HSE06 with spin-orbit coupling where it matters, at 300 K predicts that ordered Mg3As1.5P0.5 (No. 206) (carriers: holes) has a density of states effective mass of holes calculated with the HSE06 hybrid functional of 1.90 m0.